DFT results

HSE06 + SOC gives electron transport in Ca$_3$(BH$_4$)$_3$(BO$_3$) (Cmc2$_1$) a thermopower S with 1e+21 carriers/cm³ at 300 K of -30 μV/K.

HSE06 + SOC predicts that electron transport in LuN (Fm$\bar{3}$m) has a thermopower S with 1e+18 carriers/cm³ at 300 K of -422 μV/K, a thermopower S with 1e+19 carriers/cm³ at 300 K of -230 μV/K and a thermopower S with 1e+20 carriers/cm³ at 300 K of -78 μV/K.

HSE06 + SOC gives free holes in SrAg$_2$O$_4$ (I4$_1$/a) (remark: The holes are so heavy that they may hop rather than move in bands, which the calculation assumes) a thermopower S with 1e+18 carriers/cm³ at 300 K of 772 μV/K, a thermopower S with 1e+19 carriers/cm³ at 300 K of 573 μV/K, a thermopower S with 1e+20 carriers/cm³ at 300 K of 375 μV/K and a thermopower S with 1e+21 carriers/cm³ at 300 K of 179 μV/K.

HSE06 + SOC predicts that free holes in RuSe$_2$ (Pa$\bar{3}$) has a thermopower S with 1e+18 carriers/cm³ at 300 K of 793 μV/K, a thermopower S with 1e+19 carriers/cm³ at 300 K of 595 μV/K, a thermopower S with 1e+20 carriers/cm³ at 300 K of 399 μV/K and a thermopower S with 1e+21 carriers/cm³ at 300 K of 218 μV/K.

HSE06 + SOC gives electrons in AgSc(SO4)2 (C2/m) a thermopower S with 1e+18 carriers/cm³ at 300 K of -657 μV/K, a thermopower S with 1e+19 carriers/cm³ at 300 K of -459 μV/K, a thermopower S with 1e+20 carriers/cm³ at 300 K of -266 μV/K and a thermopower S with 1e+21 carriers/cm³ at 300 K of -108 μV/K.

HSE06 + SOC predicts that holes in MgNiF6 (R-3) (remark: The holes are so heavy that they may hop rather than move in bands, which the calculation assumes) has a thermopower S with 1e+18 carriers/cm³ at 300 K of 862 μV/K, a thermopower S with 1e+19 carriers/cm³ at 300 K of 663 μV/K, a thermopower S with 1e+20 carriers/cm³ at 300 K of 465 μV/K and a thermopower S with 1e+21 carriers/cm³ at 300 K of 265 μV/K.

HSE06 + SOC predicts that free holes in Rb$_3$HSe$_2$O$_8$ (C2/c) (remark: The holes are so heavy that they may hop rather than move in bands, which the calculation assumes) has a thermopower S with 1e+21 carriers/cm³ at 300 K of 137 μV/K.

r2SCAN + SOC predicts that free holes in BaCu$_4$As$_2$ (R$\bar{3}$m) (remark: The undoped crystal's own electrons and holes change the coefficient by 10 μV/K or more up to 10²¹ per cm³ at 300 K, up to 10²¹ at 600 K and up to 10²¹ at 900 K, and the second set's often at heavier doping and lower temperature too. Those values, of which some even have their sign reversed, hang on the overlap, and on giving electrons and holes the same relaxation time. r2SCAN can close a real gap) has a thermopower S with 1e+21 carriers/cm³ at 300 K of 4 μV/K.

HSE06 + SOC gives free holes in ZrGeTeSe$_3$ (Cmc2$_1$) a thermopower S with 1e+21 carriers/cm³ at 300 K of 17 μV/K.

r2SCAN + SOC gives free holes in Pt$_3$In$_2$ (P6$_3$/mmc) (remark: The undoped crystal's own electrons and holes change the coefficient by 10 μV/K or more up to 10²¹ per cm³ at 300 K, up to 10²¹ at 600 K and up to 10²¹ at 900 K, and the second set's often at heavier doping and lower temperature too. Those values, of which some even have their sign reversed, hang on the overlap, and on giving electrons and holes the same relaxation time) a thermopower S with 1e+20 carriers/cm³ at 300 K of 5 μV/K.

r2SCAN + SOC gives holes in BiInTe3 (P21/m) (remark: The undoped crystal's own electrons and holes change the coefficient by 10 μV/K or more up to 10¹⁹ per cm³ at 300 K, up to 10²⁰ at 600 K and up to 10²⁰ at 900 K, and the second set's often at heavier doping and lower temperature too. Those values, of which some even have their sign reversed, hang on the gap, and on giving electrons and holes the same relaxation time. r2SCAN usually makes a gap too narrow. HSE06 gives these bands a gap of 0.24 eV) a thermopower S with 1e+18 carriers/cm³ at 300 K of -8 μV/K.

HSE06 + SOC predicts that electron transport in MgTiSiO$_5$ (Cc) has a thermopower S with 1e+18 carriers/cm³ at 300 K of -682 μV/K, a thermopower S with 1e+19 carriers/cm³ at 300 K of -484 μV/K, a thermopower S with 1e+20 carriers/cm³ at 300 K of -291 μV/K and a thermopower S with 1e+21 carriers/cm³ at 300 K of -128 μV/K.

HSE06 + SOC predicts that electron transport in La$_6$ZnGe$_2$S$_{14}$ (P3) has a thermopower S with 1e+21 carriers/cm³ at 300 K of -36 μV/K.

r2SCAN + SOC gives free holes in Ba$_3$Ga$_2$Sb$_4$ (C2/m) (remark: The undoped crystal's own electrons and holes change the coefficient by 10 μV/K or more up to 10²⁰ per cm³ at 300 K, up to 10²¹ at 600 K and up to 10²¹ at 900 K, and the second set's often at heavier doping and lower temperature too. Those values, of which some even have their sign reversed, hang on the overlap, and on giving electrons and holes the same relaxation time. r2SCAN can close a real gap. HSE06 gives these bands no gap) a thermopower S with 1e+18 carriers/cm³ at 300 K of -7 μV/K.

HSE06 hybrid DFT gives free holes in PrZn$_3$P$_3$ (P6$_3$/mmc) a thermopower S with 1e+18 carriers/cm³ at 300 K of 446 μV/K, a thermopower S with 1e+19 carriers/cm³ at 300 K of 252 μV/K, a thermopower S with 1e+20 carriers/cm³ at 300 K of 83 μV/K and a thermopower S with 1e+21 carriers/cm³ at 300 K of 35 μV/K.

r2SCAN + SOC gives electron transport in Bi$_7$Ta$_3$O$_{18}$ (P1) a thermopower S with 1e+21 carriers/cm³ at 300 K of -28 μV/K.